compound; functional; shortest C–Ir bond length between adsorbate and surface [Å]; shortest O–Ir bond length between adsorbate and surface [Å]; maximum C-C bond length within the adsorbate [Å]; longest C-O bond length in the adsorbate [Å]
CH3C(O)CHC(CH2)O* on Ir(100); rev-vdW-DF2; 2.12; 2.12; 1.52; 1.42